[DFT (PBE)] GdZn3 (Pnma, No. 62): bulk modulus = 67 GPa